compound; space group; case; method; remark; E_vac − E_CBM [eV]
YCr2O6(11-20) surface; P-31m; 9.8 Å film; r²SCAN; -; 5.6
Ge4C; C2/m; (110) surface, 14.4 Å film; PBEsol; -; 4.4
PdCo2Ta4Se12; -; neutral selenium monovacancy (VSe) (site 6 of 6) in a sheet, 38-atom cell; HSE06; -; 5.5
SrSn2Se3; P-3m1; (10-10) surface, 3.7 Å film; PBEsol; -; 4.1
BaCa2P2(10-11) surface; P-3m1; 3.6 Å film; vdW-DF2; -; 2.6
MgHg4Te5(010) surface; R3m; 4.6 Å film; PBEsol; -; 3.6
In2Al3N5; C2; (100) surface, 14.6 Å film; HSE06; -; 2.9
AuHS; Aem2; sheet, 2 layers; HSE06+D3; -; 2.4
Ca2CdSb2(010) surface; Pnma; 6.9 Å film; PBEsol; -; 3.9
MgNb2S4; Pnnm; (001) surface, 5.0 Å film; r2SCAN+rVV10; -; 4.6
SnPS3; -; Tl substituting for Sn in a sheet, 25% Tl; vdW-DF; doubtful; 5.6
MgCd2HgTe4; -; (11-20) surface slab, about 9 Å thick; LDA; -; 4.2
neptunium(IV) oxide(110) surface; Fm-3m; 7.5 Å film; HSE06; -; 1.8
Hf3Zr2S2Se8; Cm; nanosheet, 1 layer; LDA; -; 5.3
Ba2AgAuAs2(11-20) surface; P-6m2; 4.5 Å film; r2SCAN+SOC; -; 2.4
MgCd2STe2(010) surface; Imm2; 19.9 Å film; PBEsol; -; 4.2
SrCaSi(110) surface; F-43m; 12.9 Å film; rSCAN; -; 2.8
K2OsO2Cl4(101) surface; I4/mmm; 16.3 Å film; HSE06; -; 3.8
beta-TaNO; P21/c; (100) surface, 14.7 Å film; HSEsol; -; 5.0
InGaBP3(010) surface; Cm; 5.5 Å film; LDA; -; 5.1
Ca2RhF8; C2/m; (001) surface, 4.2 Å film; vdW-DF2; -; 8.1
CASN(100) surface; P21; 9.8 Å film; LDA; -; 1.4
Sc2Te3; C2/c; (010) surface, 6.1 Å film; HSE06; -; 3.6
K2CdSnS4(001) surface; I-42m; 16.8 Å film; TASK; -; 4.8
barium triselenide(001) surface; Cmcm; 14.6 Å film; PBEsol; -; 3.9
Rb2PbO3(100) surface; Pnma; 9.1 Å film; HSE06; -; 3.2
cadmium polonide(110) surface; F-43m; 7.1 Å film; TASK; -; 3.2
CsSrCl3; P4/mbm; (100) surface, 15.5 Å film; BLYP; -; 1.5
CaF2; Fm-3m; (311) surface, 11.4 Å film; HSE06; -; 1.2
In4NP3; -; (11-20) film, about 10 Å thick, with As for the outermost P; HISS; -; 4.1
Rb2TiF5; Immm; (010) surface, 9.5 Å film; HSE06; doubtful; 3.1
CdHgZnSe3(010) surface; Cm; 10.5 Å film; PBEsol; -; 4.5